Computed values

* the aqueous conversion of [Hf(C2H2O3)(OH)2(H2O)3] (pentagonal bipyramidal, singlet, ligand bound by 1 alcohol O and 1 carboxyl O) to [Hf(C2H2O3)(OH)2(H2O)2] (octahedral, singlet, ligand bound by 1 alcohol O and 1 carboxyl O), balanced by liquid water; ligand, in any protonation state: glycolate: ωB97M-V/SMD//B3LYP-D4 with no outer waters (remark: not checked against measurements) standard Gibbs energy change at 25 °C -9.8 kJ/mol
* aqueous conversion of [Mg(NH3)(H2O)5]²⁺ (octahedral, singlet) to [Mg(NH3)(H2O)4]²⁺ (trigonal bipyramidal, singlet), water gained or lost referenced to the liquid: r2SCAN-D4/SMD//B3LYP-D4 with no outer waters (remark: not checked against measurements) standard Gibbs energy change at 25 °C 18.3 kJ/mol
* the aqueous conversion of [Hf(C6H4O2)(OH)4]²⁻ (octahedral, singlet, ligand bound by 2 phenolic O) to [Hf(C6H5O2)(OH)5]²⁻ (octahedral, singlet, ligand bound by 1 phenolic O, protonated at phenolic O), balanced by liquid water; ligand, in any protonation state: catecholate: LC-ωPBE-D3(BJ)/SMD//B3LYP-D4 with no outer waters (remark: not checked against measurements) standard Gibbs energy change at 25 °C 28.0 kJ/mol
* aqueous conversion of [Co(C2H8N2)2(H2O)2]²⁺ (octahedral, quartet, ligand bound by 4 amine N) to [Co(C2H8N2)2(H2O)]²⁺ (square pyramidal, doublet, ligand bound by 4 amine N), balanced by liquid water; ligand, in any protonation state: ethylenediamine: LC-ωPBE-D3(BJ)/SMD//B3LYP-D4 with no outer waters (remark: not checked against measurements) standard Gibbs energy change at 25 °C -3.8 kJ/mol
* aqueous conversion of [Bi(C6H5N3)(H2O)8]³⁺ (tricapped trigonal prismatic, singlet, ligand bound by 1 ring N, protonated at ring N) to [Bi(C6H5N3)(H2O)7]³⁺ (square antiprismatic, singlet, ligand bound by 1 ring N, protonated at ring N), balanced by liquid water; ligand, in any protonation state: benzotriazole: r2SCAN-D4/SMD//B3LYP-D4 with no outer waters (remark: not checked against measurements) standard Gibbs energy change at 25 °C -2.0 kJ/mol
* the aqueous conversion of [VO2(H2O)4]⁺ (distorted octahedral, singlet) to [VO2(H2O)3]⁺ (trigonal bipyramidal, singlet), balanced by liquid water: LC-ωPBE-D3(BJ)/SMD//B3LYP-D4 with no outer waters (remark: not checked against measurements) standard Gibbs energy change at 25 °C -2.3 kJ/mol
* the aqueous conversion of [Cu(C3H6NO3)(H2O)2] (distorted seesaw, singlet, ligand bound by 1 alcohol OH and 1 amine N, protonated at coordinated alcohol O) to [Cu(C3H6NO3)(H2O)3] (tetrahedral, singlet, ligand bound by 1 amine N, protonated at alcohol O), balanced by liquid water; ligand, in any protonation state: L-serinate: r2SCAN-D4/SMD//B3LYP-D4 with no outer waters (remark: not checked against measurements; a structure keeps a stray imaginary mode) standard Gibbs energy change at 25 °C 13.5 kJ/mol
* aqueous conversion of [Ga(C3H4N2)(OH)(H2O)4]²⁺ (octahedral, singlet, ligand bound by 1 ring N, protonated at ring N) to [Ga(C3H4N2)(OH)(H2O)3]²⁺ (trigonal bipyramidal, singlet, ligand bound by 1 ring N, protonated at ring N), balanced by liquid water; ligand, in any protonation state: imidazole: LC-ωPBE-D3(BJ)/SMD//B3LYP-D4 with no outer waters (remark: not checked against measurements) standard Gibbs energy change at 25 °C 5.7 kJ/mol
* aqueous conversion of [VO(H2O2)(O2)(H2O)3]⁺ (distorted pentagonal bipyramidal, singlet, ligand bound by 2 O and 1 OH, protonated at O and coordinated O) to [V(O2)2(H2O)3]⁺ (pentagonal bipyramidal, singlet, ligand bound by 4 O), balanced by liquid water; ligand, in any protonation state: peroxide: ωB97M-V/SMD//B3LYP-D4 with no outer waters (remark: not checked against measurements) standard Gibbs energy change at 25 °C 21.5 kJ/mol
* aqueous conversion of [Si(C3H5O3)(OH)3] (tetrahedral, singlet, ligand bound by 1 alcohol O, protonated at carboxyl O) to [Si(C3H4O3)(OH)2] (tetrahedral, singlet, ligand bound by 1 alcohol O and 1 carboxyl O), balanced by liquid water; ligand, in any protonation state: L-lactate: ωB97M-V/SMD//B3LYP-D4 with no outer waters (remark: not checked against measurements) standard Gibbs energy change at 25 °C 5.6 kJ/mol
* aqueous conversion of [VO(C6H7O7)(OH)(H2O)]⁺ (distorted octahedral, singlet, ligand bound by 1 alcohol O and 2 carboxyl O, protonated at carboxyl O ×3) to [VO(C6H7O7)(OH)(H2O)2]⁺ (octahedral, singlet, ligand bound by 1 alcohol O and 1 carboxyl O, protonated at carboxyl O ×3), balanced by liquid water; ligand, in any protonation state: citrate: r2SCAN-D4/SMD//B3LYP-D4 with no outer waters (remark: not checked against measurements) standard Gibbs energy change at 25 °C 4.0 kJ/mol
* aqueous conversion of [B(HO2)2(OH)2]⁻ (tetrahedral, singlet, ligand bound by 2 O, protonated at O ×2) to [B(HO2)(O2)(OH)]⁻ (tetrahedral, singlet, ligand bound by 3 O, protonated at O), balanced by liquid water; ligand, in any protonation state: peroxide: LC-ωPBE-D3(BJ)/SMD//B3LYP-D4 with no outer waters (remark: not checked against measurements) standard Gibbs energy change at 25 °C 21.9 kJ/mol
* aqueous conversion of [Fe(NH3)3(OH)(H2O)2]²⁺ (octahedral, sextet) to [Fe(NH3)3(OH)(H2O)2]²⁺ (octahedral, doublet): PBE0-D3(BJ)/SMD//B3LYP-D4 with no outer waters (remark: not checked against measurements) standard Gibbs energy change at 25 °C 70.2 kJ/mol
* the aqueous conversion of [MnF(OH)(H2O)4] (octahedral, sextet) to [MnF(OH)(H2O)2] (tetrahedral, sextet), balanced by liquid water: ωB97M-V/SMD//B3LYP-D4 with no outer waters (remark: not checked against measurements) standard Gibbs energy change at 25 °C 0.1 kJ/mol
* aqueous conversion of [Zn(C6H4O2)(OH)(H2O)]⁻ (tetrahedral, singlet, ligand bound by 2 phenolic O) to [Zn(C6H4O2)(OH)(H2O)3]⁻ (octahedral, singlet, ligand bound by 2 phenolic O), balanced by liquid water; ligand, in any protonation state: catecholate: ωB97M-V/SMD//B3LYP-D4 with 12 explicit outer waters and a learned potential's vibrations (remark: not checked against measurements; unsure by about 10 kJ/mol) standard Gibbs energy change at 25 °C 14.0 kJ/mol
* aqueous conversion of [Zr(C2H5O2)(OH)3(H2O)] (distorted octahedral, singlet, ligand bound by 1 alcohol O and 1 alcohol OH, protonated at coordinated alcohol O) to [Zr(C2H6O2)(OH)4(H2O)] (octahedral, singlet, ligand bound by 1 alcohol OH, protonated at alcohol O and coordinated alcohol O), balanced by liquid water; ligand, in any protonation state: ethylene glycol: LC-ωPBE-D3(BJ)/SMD//B3LYP-D4 with no outer waters (remark: not checked against measurements) standard Gibbs energy change at 25 °C 18.1 kJ/mol
* the aqueous conversion of [Zn(C2H3N4)(H2O)5]⁺ (octahedral, singlet, ligand bound by 1 ring N) to [Zn(C2H4N4)(OH)(H2O)2]⁺ (tetrahedral, singlet, ligand bound by 1 ring N, protonated at ring N), balanced by liquid water; ligand, in any protonation state: 3-amino-1,2,4-triazole: PBE0-D3(BJ)/SMD//B3LYP-D4 with no outer waters (remark: not checked against measurements) standard Gibbs energy change at 25 °C -17.3 kJ/mol
* aqueous conversion of [Co(H3SiO4)2(H2O)4] (octahedral, quartet, ligand bound by 2 O, protonated at O ×6) to [Co(H3SiO4)2(H2O)3] (trigonal bipyramidal, quartet, ligand bound by 2 O, protonated at O ×6), balanced by liquid water; ligand, in any protonation state: silicate: LC-ωPBE-D3(BJ)/SMD//B3LYP-D4 with no outer waters (remark: not checked against measurements) standard Gibbs energy change at 25 °C -3.5 kJ/mol
* aqueous conversion of [Cu(C2H2O2S)(H2O)2]⁻ (distorted T-shaped, singlet, ligand bound by 1 thiol S) to [Cu(C2H2O2S)(H2O)]⁻ (T-shaped, singlet, ligand bound by 1 carboxyl O and 1 thiol S), balanced by liquid water; ligand, in any protonation state: thioglycolate: r2SCAN-D4/SMD//B3LYP-D4 with no outer waters (remark: not checked against measurements) standard Gibbs energy change at 25 °C -6.4 kJ/mol
* the aqueous conversion of [Ag(NO3)(H2O)3] (distorted tetrahedral, singlet, ligand bound by 1 O) to [Ag(NO3)(H2O)] (linear, singlet, ligand bound by 1 O), balanced by liquid water; ligand, in any protonation state: nitrate: LC-ωPBE-D3(BJ)/SMD//B3LYP-D4 with no outer waters (remark: not checked against measurements) standard Gibbs energy change at 25 °C -12.3 kJ/mol
* the aqueous conversion of [Zn(C2H8N2)2(H2O)2]²⁺ (octahedral, singlet, ligand bound by 4 amine N) to [Zn(C2H8N2)2]²⁺ (tetrahedral, singlet, ligand bound by 4 amine N), balanced by liquid water; ligand, in any protonation state: ethylenediamine: LC-ωPBE-D3(BJ)/SMD//B3LYP-D4 with no outer waters (remark: not checked against measurements) standard Gibbs energy change at 25 °C -21.1 kJ/mol
* aqueous conversion of [Sc(OH)(H2O)5]²⁺ (octahedral, singlet) to [Sc(OH)(H2O)6]²⁺ (pentagonal bipyramidal, singlet), water gained or lost referenced to the liquid: PBE0-D3(BJ)/SMD//B3LYP-D4 with no outer waters (remark: not checked against measurements) standard Gibbs energy change at 25 °C 11.7 kJ/mol
* aqueous conversion of [TaOF3(OH)(H2O)]⁻ (octahedral, singlet) to [TaF3(OH)3]⁻ (octahedral, singlet), water gained or lost referenced to the liquid: ωB97M-V/SMD//B3LYP-D4 with 12 explicit outer waters and a learned potential's vibrations (remark: not checked against measurements; unsure by about 10 kJ/mol) standard Gibbs energy change at 25 °C 15.0 kJ/mol
* aqueous conversion of [Zn(NH2OH)2(H2O)4]²⁺ (octahedral, singlet, ligand bound by 1 O on N and 1 amine N, protonated at O on N and amine N) to [Zn(NH2OH)2(H2O)4]²⁺ (octahedral, singlet, ligand bound by 1 O on NH and 1 amine N, protonated at O on N and coordinated O on N), ligand, in any protonation state: hydroxylamine: PBE0-D3(BJ)/SMD//B3LYP-D4 with no outer waters (remark: not checked against measurements; a structure keeps a stray imaginary mode) standard Gibbs energy change at 25 °C 23.8 kJ/mol